{"compound": "one HF molecule on free-standing monolayer h-BN with a triangular nine-atom hole (six B and three N) whose 9 rim atoms each carry one H", "system": "in its well within the opening", "method": "HSE06-D3(BJ) on r²SCAN+rVV10 geometries", "calculated occupied–unoccupied gap at the Brillouin-zone centre (96-atom periodic sheet) [eV]": 5.47}